Computed values

HSE06 gives a neutral vacancy on the Al sublattice (V_Al) in Co₂AlGe [#123] (32-atom cell) a density of states within about 0.4 eV of the Fermi level of 0.274 states/eV per atom.
EAM (force field) predicts that Co₃PdNi₂ [#123] has an elastic constant C44 of 102.2 GPa, a Poisson's ratio (Hill average) of 0.337, a longitudinal speed of sound in a polycrystal of 5.255 km/s, a transverse speed of sound in a polycrystal of 2.608 km/s and an elastic Debye temperature of 383.2 K.
LDA predicts that the (001) face of MnAu₆Ag₂ [#12] (16.4 Å film) has a work function of 4.5 eV.
PBEsol predicts that a Pb-for-Ga substitution (Pb_Ga) (2-fold site) in iron trigallide [#136] (4.17% Pb) (remark: doubtful: the moment doesn't fit the electron count, so bands are partly filled on this k-mesh) has a net spin moment of the cell of 0.707 μB and a largest spin moment on one atom of 0.095 μB.
HISS gives Sr₂AsCl [#166] a theoretical smallest direct gap of 2.271 eV and a hole mass (harmonic mean over directions) of 0.702 m_e.
LDA gives an In-for-Si substitution (In_Si) in Mg₂SnSiN₄ [#121] (1 in 5) (remark: doubtful: it includes the strain energy of another functional's geometry) a substitution energy of 5.3 eV.
r2SCAN predicts that a neutral Sc vacancy (site 3 of 3) in YSc3Cu4 [P4/mmm] (32-atom cell, from the pure elements) has a formation energy of 2.8 eV.
PBEsol predicts that Cs4MgAsP [R3m] has a transverse speed of sound in a polycrystal of 1.233 km/s, an elastic Debye temperature of 115.2 K and a hole mass (harmonic mean over directions) of 1.390 m_e.